{"formula": "CaCu₅", "sg": "P6/mmm, no. 191", "case": "(21-30) face", "xc": "r2SCAN meta-GGA", "surface energy γ [J/m2]": 1.4}